Computed values

Compound; Case; Functional; Remark; Imaginary normal-mode frequency with the remainder of the glass matrix immobilized [cm-1]; Distance between the attacked Si and the leaving C [Å]; Distance between the attacked Si and the Br of the molecule [Å]; Br–H distance (Br from the molecule, H the transferred atom) [Å]; r(leaving C···transferred H) [Å]
a-SiC:H (42 at.% H, Si₄₀C₄₄H₆₀); reaction Si-CH3 + HBr → Si-Br + CH4 of one molecule with one Si-CH3 bond, representative Si–C bond of 1.89 Å, attacked Si 4-coordinated by C, leaving C bonded to 3 H and 1 Si at 111°, 111° and 112° to the bond, transition state; r2SCAN+rVV10; the glass is a bond-switching model; 323; 2.11; 3.75; 1.90; 1.22